Computed values

Formula; System; Theory; Remark; Result
SiF₄/hydroxylated m-HfO₂(1̄11), OH density 2.3 nm⁻² terminal and 2.3 nm⁻² bridging; coverage 0.76 per nm², intact; r2SCAN+rVV10; -; "shortest F_ads–Hf_surf bond distance 2.16 angstrom; shortest Si_ads–O_surf bond distance 1.79 angstrom; O-H(surf)···F hydrogen bond length (shortest, H···F) 1.63 angstrom; largest change in Si-F bond length on adsorption 0.232 angstrom"
Si (elemental silicon); interstitial vanadium atom, with the pure elements as reservoirs; rev-vdW-DF2 with HSE06 band edges; "a lower state may be missing; not checked against measurements"; "formation energy for EF in the middle of the band gap 1.94 eV; favored charge state for the Fermi level at the gap center 0.00 e"
HBr on an initially clean (110) surface of GaAs; coverage 0.74 per nm², reacted: split into Br (on Ga) and H (on As), 1 Br-H bond opened; RPBE-D3//r2SCAN+rVV10; "the same calculation in r2SCAN+rVV10 missed its lab check; other products may be lower"; reactive adsorption energy E_ads vs. gas-phase adsorbate (more negative = stronger binding) -1.09 eV
polar orthorhombic (Pca21) ZrO2 with Ba on 3.12% of the cation sites and compensating vacancies on 1.56% of the O sites; (001) film at +3% biaxial strain, one quasi-random Zr31BaO63 cell, uniform polarization reversal with oxygen crossing the cation planes, through Pbcm; HSE06 on r2SCAN+rVV10 geometries; -; theoretical bandgap (at the transition state) 4.33 eV
non-crystalline In-Zn oxide of metal composition In:Zn = 1:2; "O atom (neighbours Zn at 2.00 Å (which has 4 O), Zn at 2.04 Å (5 O), In at 2.10 Å (4 O), In at 2.24 Å (6 O); H at 2.29 Å; 2.29 Å from the defect) at an O vacancy holding two H (charge +1; as two H on metals; the missing O was bonded to 2 In and 2 Zn; nearest metals Zn at 1.9 Å, In at 2.1 Å, In at 2.3 Å, Zn at 3.0 Å and Zn at 3.4 Å)"; DFT-r2SCAN; "a learned potential made the glass; this form is never the stable one in HSE06"; "¹⁷O a_iso -38.4 MHz; smallest-magnitude ¹⁷O A-tensor principal component -19.0 MHz; intermediate-magnitude principal value of the ¹⁷O hyperfine tensor -19.4 MHz; ¹⁷O hyperfine tensor eigenvalue of greatest magnitude -76.9 MHz"
aqueous cleavage of the Si-As bond of SiH2(OH)-AsH2 (a cluster model of arsenic-doped silicon) by F⁻; 3 further explicit waters, etchant at 1 mol/L, associative path; r2SCAN-D4/SMD//B3LYP-D4; "this method missed its lab check; the change with temperature is unreliable"; lg(k/s⁻¹) per bond from Eyring theory at 80 °C and c(etchant) = 1 mol/L 5.4
gaseous Al(SiH3)2; name: bis(silyl)aluminium; ωB97X-D3(BJ); -; ZPE correction 1.325 eV
gas-phase reaction Sr(iPr-amd)2 + H2O → Sr(OH)(iPr-amd) + HiPr-amd; iPr-amd: N,N'-diisopropylacetamidinato; transition-state theory on r2SCAN-D4//PBE0-D3(BJ); "not checked against measurements; the saddle lies below the separated products; the reactants first form a complex; the barrier from the reactants' complex may be much higher; at the collision or kT/h limit"; log10 of the pseudo-first-order rate coefficient (s⁻¹) at 400 °C under 100 Pa of the co-reactant 6.9